DFT results

r²SCAN run on Sn2RuLa(010) (#63) finished: vacuum work function = 2.91 eV
r2SCAN with the RPA's correction run on FeAl (P4/mmm) finished: average vacancy-set energy with RPA correction = 1.26 eV
HSE run on Ba(BrO3)2·H2O (C2/c) finished: calculated E_g^dir = 6.06 eV
r²SCAN run on Pd4BaP2 (#65) finished: compression modulus = 81 GPa